crystal, symmetry, functional, calculated energy gap [eV]
HgGe15Si16S48, P1, r²SCAN+D4, 1.87
MgHg2Cd2Se5, C2, G0W0 with spin-orbit coupling, 1.29